Calculations on polar orthorhombic (Pca21) ZrO2 with Mg on 3.12% of the cation sites and compensating vacancies on 1.56% of the O sites (clamped to the polar phase's (001) plane at +1% biaxial strain, in its own lowest orientation, one quasi-random Zr31MgO63 cell) with DFT (PBEsol) (remark: not checked against measurements) yield a total energy difference with respect to the Pca2_1 ferroelectric film of -5.0 meV per formula unit. Calculations on Gd-doped, O-deficient tetragonal Hf0.5Zr0.5O2 (P42/nmc) with Gd on 6.25% of cation sites and compensating vacancies on 1.56% of O sites (clamped to the polar phase's (001) plane at -3% biaxial strain, in its own lowest orientation, one quasi-random Hf15Zr15Gd2O63 cell) with r²SCAN+rVV10 (remark: this method missed its lab check) yield a total energy difference with respect to the Pca2_1 ferroelectric film of -13.1 meV per formula unit. Calculations on Y:Hf0.5Zr0.5O2 in the antipolar Pbca phase, 6.25 cation% Y, with compensating V_O on 1.56% of O sites (clamped to the polar phase's (001) plane at +1% biaxial strain, in its own lowest orientation, one quasi-random Hf15Zr15Y2O63 cell) with DFT (PBEsol) (remark: not checked against measurements) yield a total energy difference with respect to the Pca2_1 ferroelectric film of -13.5 meV per formula unit. Calculations on Ca-doped, O-deficient tetragonal ZrO2 (P42/nmc) with Ca on 3.12% of cation sites and compensating vacancies on 1.56% of O sites (clamped to the polar phase's (111) plane at -1% biaxial strain, in its own lowest orientation, one quasi-random Zr31CaO63 cell) with DFT-LDA (remark: the same calculation in r2SCAN+rVV10 missed its lab check) yield a total energy difference with respect to the Pca2_1 ferroelectric film of -10.7 meV per formula unit. Calculations on Ba:HfO2 in the antipolar Pbca phase, 3.12 cation% Ba, with compensating V_O on 1.56% of O sites (clamped to the polar phase's (111) plane at +2% biaxial strain, in its own lowest orientation, one quasi-random Hf31BaO63 cell) with DFT (r2SCAN) (remark: not checked against measurements) yield a total energy difference with respect to the Pca2_1 ferroelectric film of -4.8 meV per formula unit. With r²SCAN+rVV10, we obtain for polar orthorhombic (Pca21) HfO2 (clamped to the polar phase's (101) plane at -2% biaxial strain, in its own lowest orientation) (remark: not checked against measurements) a total energy difference with respect to the Pca2_1 ferroelectric film of 0.0 meV per formula unit. With DFT (r2SCAN), we obtain for polar orthorhombic (Pca21) HfO2 with Mg on 3.12% of the cation sites and compensating vacancies on 1.56% of the O sites (clamped to the polar phase's (111) plane at -1% biaxial strain, in its own lowest orientation, one quasi-random Hf31MgO63 cell) (remark: not checked against measurements) a total energy difference with respect to the Pca2_1 ferroelectric film of 0.0 meV per formula unit. With DFT-LDA, we obtain for Si:HfO2 in the antipolar Pbca phase, 6.25 cation% Si (clamped to the polar phase's (001) plane at -1% biaxial strain, in its own lowest orientation, one quasi-random Hf30Si2O64 cell) (remark: not checked against measurements) a total energy difference with respect to the Pca2_1 ferroelectric film of 3.8 meV per formula unit. Calculations on scandium-doped Hf0.5Zr0.5O2, monoclinic P21/c polymorph, 6.25% cation-site substitution, 1.56% of O sites vacant as compensation (clamped to the polar phase's (001) plane at +1% biaxial strain, in its own lowest orientation, one quasi-random Hf15Zr15Sc2O63 cell) with r²SCAN+rVV10 (remark: not checked against measurements) yield a total energy difference with respect to the Pca2_1 ferroelectric film of -37.2 meV per formula unit. With DFT-LDA, we obtain for polar orthorhombic (Pca21) HfO2 with Al on 6.25% of the cation sites and compensating vacancies on 1.56% of the O sites (clamped to the polar phase's (001) plane at 0% biaxial strain, in its own lowest orientation, one quasi-random Hf30Al2O63 cell) (remark: not checked against measurements) a total energy difference with respect to the Pca2_1 ferroelectric film of 0.0 meV per formula unit. Calculations on Pca2₁ Hf0.5Zr0.5O2 (clamped to the polar phase's (111) plane at +3% biaxial strain, in its own lowest orientation, one quasi-random Hf16Zr16O64 cell) with HSE06 on r²SCAN+rVV10 geometries (remark: not checked against measurements) yield a total energy difference with respect to the Pca2_1 ferroelectric film of 0.0 meV per formula unit. With DFT (PBEsol), we obtain for polar orthorhombic (Pca21) ZrO2 with Sr on 3.12% of the cation sites and compensating vacancies on 1.56% of the O sites (clamped to the polar phase's (111) plane at +1% biaxial strain, in its own lowest orientation, one quasi-random Zr31SrO63 cell) (remark: not checked against measurements) a total energy difference with respect to the Pca2_1 ferroelectric film of 0.0 meV per formula unit. Calculations on Pca2₁ ZrO2 (clamped to the polar phase's (001) plane at +1% biaxial strain, in its own lowest orientation) with DFT (PBEsol) (remark: not checked against measurements) yield a total energy difference with respect to the Pca2_1 ferroelectric film of -3.9 meV per formula unit. Calculations on polar orthorhombic ZrO2 with Ti substituting for 6.25% of the cations (clamped to the polar phase's (111) plane at -2% biaxial strain, in its own lowest orientation, one quasi-random Zr30Ti2O64 cell) with r²SCAN+rVV10 (remark: not checked against measurements) yield a total energy difference with respect to the Pca2_1 ferroelectric film of -0.4 meV per formula unit. Calculations on Ba:ZrO2 in the antipolar Pbca phase, 3.12 cation% Ba, with compensating V_O on 1.56% of O sites (clamped to the polar phase's (111) plane at -3% biaxial strain, in its own lowest orientation, one quasi-random Zr31BaO63 cell) with DFT (PBEsol) (remark: not checked against measurements) yield a total energy difference with respect to the Pca2_1 ferroelectric film of -30.0 meV per formula unit. Calculations on strontium-doped HfO2, monoclinic P21/c polymorph, 3.12% cation-site substitution, 1.56% of O sites vacant as compensation (clamped to the polar phase's (001) plane at +1% biaxial strain, in its own lowest orientation, one quasi-random Hf31SrO63 cell) with DFT (PBEsol) (remark: not checked against measurements) yield a total energy difference with respect to the Pca2_1 ferroelectric film of -45.4 meV per formula unit.